First-principles data

## diamond-cubic Ge [Fd-3m], P on Ge's site next to Sn on Ge's site, at the measured lattice, charge +1, atom: Ge with 1 P at 2.41 Å and 3 Ge at 2.45 to 2.47 Å, 2.4 Å from the defect
HSE06 ΔSCF on r²SCAN geometries results
remark: such values missed their lab check; one k-point can split like atoms by about 0.3 eV
EB(Ge 2p) − EB(Ge 2p, perfect crystal): 0.62 eV

## Ni adatom on freestanding monolayer 2H-WS2 under 2% biaxial tensile strain
HSE06 results
remark: such values missed their lab check
(0/+) level relative to the valence band maximum: 0.71 eV
(0/+) level's depth below the conduction band minimum: 1.17 eV
ε(+1/0) − E_vac: -5.32 eV

## clean Mo(110), gain peak (mostly the antisymmetric deformation of CH3 bonded to three Mo) in the infrared difference spectrum (after less before, reacting groups only, field normal to the surface, 20 cm-1 line width) of the step GaMe3 → GaMe2* + Me*, supercell cross-section 1.1 nm²
r²SCAN+rVV10 results
remark: not checked against measurements; the product may have lower forms
ΔIIR gained per cell (equal-height single line): 3.7 km/mol

## zircon-type HfSiO4, titanium–nitrogen defect pair (TiHf–NO), lowest-energy configuration for each charge state
r²SCAN results
remark: its two charges lie on unlike sites or axes; not checked against measurements
(0/+) level relative to the valence band maximum: 0.78 eV
∂(ε(+1/0) − E_VBM)/∂P: -5 meV/GPa
pressure derivative of the (+1/0) level depth below the conduction-band minimum: 30 meV/GPa

## reaction Ni(tmeda)Cl2* → Ni(tmeda)Cl* + Cl* on Ni/Si-terminated NiSi(111) precovered with 2.6 Si per nm², 1.54 nm² cell, tmeda: tetramethylethylenediamine
RPBE//rev-vdW-DF2 results
remark: the surface itself rearranges; may be bound too weakly, as this method favours another spin; further bonds break past the saddle
transition-state level on the energy profile, with the gas-phase reactant as zero: 0.17 eV

## ordered Ga0.5Al0.5Sb [P-4m2], tantalum dopant on an aluminum site (TaAl), atomically ordered alloy
DD-RSH-CAM results
no-phonon line energy for electron trapping by the defect in charge state +1: 0.97 eV
Franck-Condon shift dFC for capture of an electron by a center of charge +1: 0.06 eV
emission peak energy for radiative electron capture in charge state +1: 0.91 eV
free-to-bound emission linewidth at 300 K (electron capture in charge state +1): 0.13 eV

## a single Co adatom on Ru(0001) with Sb in a quarter of its top layer
r²SCAN+rVV10 results
remark: this method missed its lab check on metal adatoms; the slab's magnetism may be an artefact; the added element's arrangement is assumed
ΔE_ads from the free atom (negative = exothermic): -3.466 eV

## BN [F-43m], silicon–carbon defect pair (SiB–CN), charge 0, atom: Si with 1 C at 1.69 Å and 3 N at 1.70 Å, part of the defect
PBEsol ΔSCF on r²SCAN geometries results
remark: such values missed their lab check; the frozen core may make Si's shifts 10 to 20% too large
Si 2p core-level shift with respect to Si_B in the +1 charge state: -1.79 eV

## β-SiC, zinc dopant on a silicon site (ZnSi), 3C polytype, charge -1, spin 1/2, about C3v symmetry, nucleus: C with 4 Si at 1.88 to 1.90 Å, 2.93 Å from the atom with the most spin, mean of 3 alike
PBEsol on HSE06 geometries results
A_iso(¹³C): 10.0 MHz
¹³C anisotropic hyperfine parameter b (A∥ = a + 2b): 4.99 MHz
∫(ρ↑ − ρ↓) dV over the atom's Voronoi cell: 0.046 electrons

## [Ba(C6H6O7)(H2O)8](aq) ⇌ [Ba(C6H5O7)(H2O)5]⁻(aq) + 3 H2O + H⁺(aq), ligand, in any protonation state: citrate
ωB97M-V/SMD//B3LYP-D4 with no outer waters and a literature proton hydration energy results
remark: this method missed its lab check; the method's mean absolute error on like measurements is 4.1 log units
pKa (25 °C): 0.7
ΔrG° at 25 °C: 4.0 kJ mol⁻¹

## sapphire (Al2O3), germanium–calcium defect pair (GeAl–CaAl), charge -1, spin 1/2, about C3 symmetry, nucleus: Ge with 6 O at 2.02 to 2.05 Å, part of the defect and with the most spin
PBEsol on HSE06 geometries results
remark: this charge is never the stable one; the isotropic part lacks core polarization
⁷³Ge isotropic HF parameter a: -1449 MHz
b(⁷³Ge) (hyperfine tensor with A∥ = a + 2b): -1.50 MHz

## elementary step SiH2I2* → SiH2I* + I* on the Si-precovered (15.8 per nm²) Si-terminated PtSi(011) surface, axes b < a < c, cell cross-section 1.58 nm^2
rev-vdW-DF2 results
remark: this method missed its lab check on clean surfaces' barriers; the surface itself rearranges; the layer rearranges into a lower form than its reference; the search may have missed a lower arrangement of the layer
reverse activation energy relative to the separately adsorbed products: 1.61 eV

## Cl_i in a-In-Ga-Zn-O (In:Ga:Zn = 1:4:1), at a site where it relaxes in charge state -1 to a chloride ion with one Cl–Zn bond of 2.43 Å and two Cl–In bonds of 2.83 and 3.00 Å, Fermi level at the CBM, relative to ½Cl2
r²SCAN results
remark: a learned potential made the glass; not checked against measurements; one site in one model
formation energy in charge state -1: -0.71 eV

## TS of the protolysis ZrCl4(g) + (CH3)2NNH2(g) → Zr(CH3N(CH3)NH)Cl3(g) + HCl(g), along the singlet reaction coordinate
ωB97X-D3(BJ) results
r(Zr–Cl) for the bond being broken: 3.07 Å
Zr–Cl Mayer BO (bond being broken): 0.28
r(H–N) for the bond being broken: 1.67 Å
H–N Mayer BO (bond being broken): 0.11
incipient Zr–N bond distance: 2.09 Å
MBO of the forming Zr–N bond: 1.11

## Ga-Zn-O in the amorphous phase (Ga:Zn at. ratio 2:1), O atom (bonded to 2 Ga and 1 Zn; 2.37 Å from the defect) at interstitial H (charge -1; as a hydroxyl; nearest metals Ga at 2.4 Å, Ga at 2.5 Å, Ga at 2.6 Å, Ga at 2.8 Å and Zn at 3.0 Å)
r²SCAN results
remark: such values missed their lab check; a learned potential made the glass; metals trap two of the electrons; includes a lasting rearrangement of the glass
¹⁷O C_Q: 6.33 MHz
asymmetry parameter of the nuclear quadrupole interaction: 0.17

## In-Ga-O in the amorphous phase (In:Ga at. ratio 1:5), O atom (bonded to 3 Ga; 2.96 Å from the defect) at an O vacancy (charge +2; the missing O was bonded to 3 Ga; nearest metals Ga at 1.8 Å, Ga at 2.3 Å, Ga at 2.4 Å, Ga at 2.5 Å and In at 3.5 Å)
HSE06 on r²SCAN geometries results
remark: such values missed their lab check; a learned potential made the glass
¹⁷O C_Q: 6.27 MHz

## rutile TiO2 with 2 Y for Ti and 1 W for Ti in 16 formula units, lowest arrangement found, stress-free, space group P1, the ideal rutile cell's axes a ≤ b
PBEsol on r²SCAN+rVV10 geometries results
remark: not checked against measurements; the rutile cell can't hold a distortion that may lower it
mean Born effective charge Z*aa of Ti: 5.95 e
average Ti Born charge Z* parallel to b: 6.00 e
mean Z*cc(Ti): 6.90 e
mean Born effective charge Z*aa of Y: 4.16 e
average Y Born charge Z* parallel to b: 4.16 e
mean Z*cc(Y): 5.11 e

## Co substituting for Ru at the coincidence interface of RuAl(110) with Si-terminated 3C-SiC(111), most stable site, one solute atom per 1.64 nm², matched at 13:20 surface cells, rotated by 16.1°, SiC strained by 0.8% and -1.3%
r²SCAN results
remark: an idealized interface, with no sites tried inside the SiC
nearest Si neighbour distance from the Co solute: 2.42 Å
nearest Al neighbour distance from the Co solute: 2.56 Å
nearest Ru neighbour distance from the Co solute: 2.69 Å
nearest C neighbour distance from the Co solute: 3.18 Å
Bader charge on the Co solute atom: -0.69 e
Hirshfeld magnetic moment of the Co solute: 1.51 μ_B

## Si(001)-(2×1) surface terminated with hydrogen except at the reaction site, band of the rock of GeH3 bonded to Ge (2 modes per cell) at the reacting site after the step Ge2H6(g) → Ge2H5* + H* (at the two atoms of one dimer (bare Si and bare Ge)), supercell cross-section 2.4 nm²
r²SCAN+rVV10 results
remark: not checked against measurements; the product may have lower forms
IR band intensity per simulation cell (electric field along the surface normal): 7.9 km/mol

## diamond (C), sulfur–boron defect pair (SC–BC), charge +1, atom: B with 3 C at 1.56 Å and 1 S at 1.72 Å, part of the defect
HSE06 ΔSCF on r²SCAN geometries results
remark: such values missed their lab check, which had only other elements; one k-point can split like atoms by about 0.3 eV
B 1s core-level shift with respect to B_C in the -1 charge state: 3.15 eV

## individual Al adatom at the Pd(111) B-step with triangular microfacets
r²SCAN+rVV10 results
remark: this method missed its lab check on metal adatoms; the adatom is metastable, as it's lower once it enters or rearranges the surface; the slab's magnetism may be an artefact
adsorption energy at the step foot, relative to the free atom (negative = bound): -5.895 eV

## rutile GeO2 [P42/mnm], Al on Ge's site next to a vacancy of O, charge 0, spin 1/2, about C2v symmetry, nucleus: Ge with 6 O at 1.87 to 1.91 Å, 3.42 Å from the atom with the most spin, mean of 4 alike
r²SCAN on HSE06 geometries results
remark: this charge is never the stable one; the isotropic part lacks core polarization
⁷³Ge isotropic HF parameter a: -14.2 MHz
b(⁷³Ge) (hyperfine tensor with A∥ = a + 2b): -0.29 MHz

## CoAl [Pm-3m], under uniaxial tension along [211], all other stress components relaxed
RPBE results
remark: not checked against measurements
engineering strain corresponding to the ideal tensile strength: 22.5 %

## α-cristobalite SiO2(101) with 4.9 single silanols per nm², band of the symmetric C-H stretch of CH3 bonded to N (one mode per cell) at the reacting site before the step O-Hf(NEtMe)(OH)2* + H2O → O-Hf(OH)3* + HNEtMe (earlier: Hf(NEtMe)4 binds at O-H and loses NEtMe as HNEtMe, then H2O replaces the grafted group's NEtMe with OH, releasing HNEtMe (twice)), 1.6 nm² cell
r²SCAN+rVV10 results
remark: not checked against measurements
IR band intensity per simulation cell (electric field along the surface normal): 0.6 km/mol